Simulation summary

LiRuIn₂ (Fm3̄m, cubic); HSE06 (remark: without LO-TO splitting); highest zone-center phonon frequency: 350 cm-1
CaVO₂H (P4/mmm, tetragonal); BLYP (remark: not the ground state; doubtful; without LO-TO splitting); highest zone-center phonon frequency: 1540 cm-1
Zn₂GeTe₄ (I4̄, tetragonal); HSEsol; elastic constant C13: 25.11 GPa; elastic constant C33: 54.89 GPa; elastic constant C44: 27.97 GPa; Poisson's ratio (Hill average): 0.246; longitudinal speed of sound in a polycrystal: 3.427 km/s; transverse speed of sound in a polycrystal: 1.989 km/s
Ta₃Sb₂ (R3̄m, rhombohedral); HSE06; density of states within about 0.2 eV of the Fermi level: 0.412 states/eV per atom